Simulation summary

GaIr2Sc [Fm-3m] (ε_biax = -1% in the (110) plane) was studied in r²SCAN, where its average DOS within approximately ±0.2 eV of the Fermi level equals 0.093 states/eV per atom, its E_strain equals 3.757 meV/atom and its average in-plane normal stress (+ tensile, − compressive) equals -4.124 GPa.

B1 zirconium nitride (ε_biax = -2.4% in the (111) plane) was studied in r²SCAN, where its average DOS within approximately ±0.2 eV of the Fermi level equals 0.309 states/eV per atom, its avg. Fermi velocity vF equals 10.34 10⁵ m/s and its average in-plane normal stress (+ tensile, − compressive) equals -11.47 GPa.

Ag3Pt3Mo2 [Amm2] was studied in HSE06, where its average DOS within approximately ±0.2 eV of the Fermi level equals 0.537 states/eV per atom.

Within HSE06, Ti3Ta2Zr [P4/mmm] is found to have an average DOS within approximately ±0.2 eV of the Fermi level of 0.787 states/eV per atom.

Within r²SCAN, PdPtH6 [R-3] (-1.6% biaxial strain in the (10-10) plane) is found to have an average DOS within approximately ±0.2 eV of the Fermi level of 0.126 states/eV per atom, an E_strain of 1.026 meV/atom and an average in-plane normal stress (+ tensile, − compressive) of -1.256 GPa.

Within HSE06, AuZr [Pmma] is found to have an average DOS within approximately ±0.2 eV of the Fermi level of 0.657 states/eV per atom and an avg. Fermi velocity vF of 4.738 10⁵ m/s.

GaZnNi [Amm2] was studied in r²SCAN, where its average DOS within approximately ±0.2 eV of the Fermi level equals 0.377 states/eV per atom.

Within PBEsol, Ga2CuAu4Y [P4/mmm] is found to have an average DOS within approximately ±0.2 eV of the Fermi level of 0.378 states/eV per atom.

YPd2Ge2 [I4/mmm] (-0.5% uniaxial strain along [100]) was studied in HSE06, where its average DOS within approximately ±0.2 eV of the Fermi level equals 0.366 states/eV per atom, its E_strain equals 0.255 meV/atom and its σ_uniaxial (tensile > 0) equals -0.614 GPa.

Within r²SCAN, cubic NbBaO3 is found to have an average DOS within approximately ±0.2 eV of the Fermi level of 0.250 states/eV per atom, an isotropic shear modulus μ (Hill approximation) of 97.42 GPa, a VRH-averaged elastic modulus E of 248.7 GPa, an elastic stiffness constant C11 of 341.1 GPa, an elastic stiffness constant C12 of 107.4 GPa and an elastic stiffness constant C44 of 86.26 GPa.

Ge2SiC [P-4m2] (under uniaxial strain of +2.25% in the [110] direction, other dimensions fixed) was studied in TASK, where its average DOS within approximately ±0.2 eV of the Fermi level equals 0.023 states/eV per atom.

Ta3Si [Pm-3m] was studied in LDA, where its average DOS within approximately ±0.2 eV of the Fermi level equals 0.963 states/eV per atom and its avg. Fermi velocity vF equals 3.161 10⁵ m/s.

Within optB86b-vdW, CuTa2 [I4/mcm] is found to have an average DOS within approximately ±0.2 eV of the Fermi level of 0.734 states/eV per atom.

Within WC, Ta2SiP3 [P-4m2] (at the lattice parameters of Hf2SiP3) is found to have an average DOS within approximately ±0.2 eV of the Fermi level of 0.304 states/eV per atom.

MoAlSi [Fdd2] (on the lattice of TaAlSi) was studied in PBEsol, where its average DOS within approximately ±0.2 eV of the Fermi level equals 0.714 states/eV per atom, its direction-averaged Drude plasma frequency equals 3.284 eV and its ρ × λ (directional average) equals 14.99 10⁻¹⁶ Ω m².

cubic Laves phase Ir2Y was studied in rMS-RPBEl, where its average DOS within approximately ±0.2 eV of the Fermi level equals 0.694 states/eV per atom.